Q: What does DFT-PBE give for ScHF₂ (space group P4/mmm, #123) (remark: doubtful)?
A: The electron band mass is 2.02 m0.

Q: What does PBEsol+D3 give for thiogallate-type cadmium thioaluminate (+1.2% biaxial strain in the (110) plane)?
A: The electron band mass is 0.26 m0.

Task: estimate the DFT-PBEsol result for YScGaN₃ (space group P3m1, #156) (+1% uniaxial strain along [11-20]) (remark: doubtful).
Answer: electron band mass 0.34 m0

Task: estimate the DFT-PBEsol result for TaNb₂VO₁₀ (space group Amm2, #38).
Answer: electron band mass 1.07 m0

Q: What does LAK give for InGaAlN₃ (space group P3m1, #156)?
A: The electron band mass is 0.19 m0.

Task: estimate the PBE+D3 result for In₄Se₃S (space group P3m1, #156).
Answer: electron band mass 0.08 m0

Q: What does DFT-PBE give for RbSb₂ (space group C2/m, #12) (remark: doubtful: the gap is so narrow that the bands may be inverted)?
A: The electron band mass is 0.19 m0.

Task: estimate the DFT-PBE result for CdSc₂Te₄ (space group I-4, #82) (-4.5% uniaxial strain along [001]).
Answer: electron band mass 0.55 m0